Simulation summary

| Crystal | Case | Functional | Remark | Decades of uptake selectivity, oxidised Mo over SiO2, at 150 °C | Decades of uptake selectivity, oxidised Mo over SiO2, at 350 °C |
|---|---|---|---|---|---|
| amorphous MoO3 with 4.1 OH per nm² (a model of molybdenum's native oxide) versus amorphous SiO2 with 4.1 OH per nm² | initial uptake of (ethylcyclopentadienyl)(pyrrolyl)ruthenium with no inhibitor, precursor at 10 Pa | transition-state theory on optB88-vdW//r2SCAN+rVV10 (no better than guessing on published processes) | r2SCAN+rVV10 missed its lab check on sticking probabilities; first steps on ideal surfaces, not a film's selectivity; one patch of a glass that a learned potential made; the slab has a lower form; this approach missed its lab check on selectivity; uptake on SiO2 is rough; uptake on oxidised Mo is rough | 0.0 | 2.1 |